CoAuCuSn3 in P-3m1, (10-10) surface, 10.6 Å film
functional: GGA-PBEsol
density of states within about 0.2 eV of the Fermi energy: 0.616 states/eV per atom

Cu<sub>3</sub>Au<sub>2</sub> in Immm
functional: GGA-PBEsol
density of states within about 0.2 eV of the Fermi energy: 0.278 states/eV per atom
VRH shear modulus G: 33.06 GPa
isotropic Young's modulus in the Voigt–Reuss–Hill (VRH) scheme: 92.91 GPa
Poisson's ratio (Voigt–Reuss–Hill average): 0.405
v<sub>L</sub> (polycrystal): 3.834 km s⁻¹
polycrystalline transverse sound velocity: 1.530 km s⁻¹

Bi<sub>2</sub>SnGa<sub>2</sub>(1 0 1) surface in I4/mmm, 7.5 Å thick layer
functional: GGA-PBEsol
remark: doubtful
density of states within about 0.2 eV of the Fermi energy: 0.462 states/eV per atom

LaAu in Pnma, (001) surface, 11.8 Å film
functional: r2SCAN+D3(BJ)-ATM
density of states within about 0.2 eV of the Fermi energy: 1.043 states/eV per atom

FeZr<sub>2</sub>Si<sub>2</sub>(0 1 0) surface in C2/m, 3.9 Å thick layer
functional: GGA-PBEsol
density of states within about 0.2 eV of the Fermi energy: 1.035 states/eV per atom

Au3Sn2Bi in P21/m, (010) surface, 8.4 Å film
functional: WC
density of states within about 0.2 eV of the Fermi energy: 0.420 states/eV per atom

NiIr<sub>2</sub>Sc<sub>3</sub>(1 0 1) surface in P4/mmm, 9.0 Å thick layer
functional: r2SCAN meta-GGA
density of states within about 0.2 eV of the Fermi energy: 0.390 states/eV per atom

AgBa<sub>2</sub>, thin film exposing the (100) face, thickness: approx. 12 Å
functional: HSE06 hybrid DFT
density of states within about 0.2 eV of the Fermi energy: 0.766 states/eV per atom

RuMnCrSb(1 1 0) surface in F-43m, 4.3 Å thick layer
functional: HSE06 hybrid DFT
density of states within about 0.2 eV of the Fermi energy: 0.215 states/eV per atom
spin polarization near the Fermi level: 55.80 %
largest atomic spin magnetic moment: 4.358 μ_B

Mg4Pt5Al in P4/mmm, (110) surface, 8.3 Å film
functional: r2SCAN+SOC
density of states within about 0.2 eV of the Fermi energy: 0.341 states/eV per atom

YZnSn2 in P4/nmm, (100) surface, 6.5 Å film
functional: r2SCAN+SOC
density of states within about 0.2 eV of the Fermi energy: 0.628 states/eV per atom

Pb<sub>2</sub>AlHf<sub>5</sub>(1 0 1) surface in I4/mcm, 12.3 Å thick layer
functional: optB88-vdW
density of states within about 0.2 eV of the Fermi energy: 0.964 states/eV per atom